First-principles data

- aqueous cleavage of the Si-H bond of Si(CH3)3-H (a cluster model of hydrogen-rich SiC or SiCO) by F⁻, 3 extra explicit H2O, [etchant] = 1 M, associative pathway: ωB97M-V/SMD//B3LYP-D4 (remark: this method missed its lab check) effective activation Gibbs energy at 25 °C (maximum rise above the lowest preceding minimum, reactants included) 104.5 kJ/mol, log10 k (Eyring, per bond, k in s⁻¹, 25 °C, 1 M etchant) -5.5, base-10 logarithm of the second-order rate constant per bond in L/(mol·s) from the Eyring equation at 25 °C and infinite dilution -5.5
- breaking of the Si–O bond by an aqueous HF2⁻ ion in a Si(OH)3-OSi(NH2)3 cluster representing silicon oxynitride, 3 extra explicit H2O, [etchant] = 1 M, associative pathway: PBE0-D3(BJ)/SMD//B3LYP-D4 (remark: this method missed its lab check) effective activation Gibbs energy at 25 °C (maximum rise above the lowest preceding minimum, reactants included) 50.6 kJ/mol, log10 k (Eyring, per bond, k in s⁻¹, 25 °C, 1 M etchant) 3.9